Calculated properties

AM05 gives a neutral Al-on-As antisite (site 3 of 5) in Ga5Al2As5Sb2 (P1) (28-atom cell, from the pure elements) (remark: doubtful: it includes the strain energy of another functional's geometry) an energy of formation of 2.91 eV. r2SCAN gives a neutral Cu antisite on the Ni site in Al<sub>4</sub>CuNiCo<sub>2</sub> (Amm2) (32-atom cell, from the pure elements) an energy of formation of 0.83 eV. AM05 gives a neutral As vacancy in Nb4NiAs (P4/mcc) (24-atom cell, from the pure elements) (remark: doubtful: it includes the strain energy of another functional's geometry) an energy of formation of 2.44 eV. PBEsol gives a neutral Ta-on-Ir antisite (next to 6 Co, 2 Ir, 2 Ta and 2 Ti) in TiTaIr2Co4 (Pmm2) (32-atom cell, from the pure elements) an energy of formation of 1.02 eV. SevenNet-l3i5 (machine-learned potential) predicts that a neutral Ca monovacancy in SnGa<sub>3</sub>Au<sub>4</sub>Ca<sub>2</sub> (P-4m2) (30-atom cell, from the pure elements) has an energy of formation of 2.55 eV. PBEsol predicts that a neutral Cu antisite on the Al site in Al<sub>3</sub>Cu<sub>2</sub>PdZr<sub>3</sub> (P31m) (27-atom cell, from the pure elements) has an energy of formation of 1.23 eV. BEEF-vdW gives a neutral P self-interstitial in CaCsP (P4/nmm) (48-atom cell, from the pure elements) (remark: doubtful: it includes the strain energy of another functional's geometry) an energy of formation of 0.69 eV. PBEsol gives a neutral In monovacancy (site 3 of 5) in GaIn<sub>5</sub>P<sub>2</sub>Sb<sub>4</sub> (Cm) (24-atom cell, from the pure elements) (remark: doubtful: it relaxed to a cell whose proportions differ from the given one's by over 8%) an energy of formation of 2.32 eV. r2SCAN predicts that a neutral Mg antisite on the Ga site in Ga<sub>2</sub>Zn<sub>2</sub>Pt<sub>2</sub>Mg (R-3m) (28-atom cell, from the pure elements) has an energy of formation of -0.14 eV. r2SCAN gives a neutral Si antisite on the Fe site in FeMnSi<sub>2</sub> (P2<sub>1</sub>) (32-atom cell, from the pure elements) (remark: doubtful) an energy of formation of 1.89 eV. r2SCAN+rVV10 gives a neutral P monovacancy (site 7 of 7) in Ga<sub>8</sub>P<sub>7</sub>As (Cm) (32-atom cell, from the pure elements) an energy of formation of 3.79 eV. PBEsol predicts that a neutral O monovacancy (site 2 of 3) in barite (barium sulfate) (48-atom cell, from the pure elements) has an energy of formation of 2.92 eV. r2SCAN gives a neutral Ti monovacancy (next to 2 Cu, 4 Mo and 8 Ti) in Cu<sub>2</sub>MoTi<sub>5</sub> (I4/mmm) (32-atom cell, from the pure elements) an energy of formation of 1.40 eV. r2SCAN+D4 predicts that a neutral Zn-on-Se antisite (site 3 of 3) in ZnAl2Se3Te (P1) (35-atom cell, from the pure elements) (remark: doubtful: it includes the strain energy of another functional's geometry) has an energy of formation of 3.90 eV. PET-OMat-S (machine-learned potential) predicts that a neutral Cu-on-Al antisite in BaCu2Al3 (P6/mmm) (36-atom cell, from the pure elements) has an energy of formation of 0.50 eV. HSE06 gives a neutral Ge monovacancy in Ba<sub>4</sub>GeP (P4/mmm) (24-atom cell, from the pure elements) (remark: doubtful: it includes the strain energy of another functional's geometry) an energy of formation of 2.36 eV.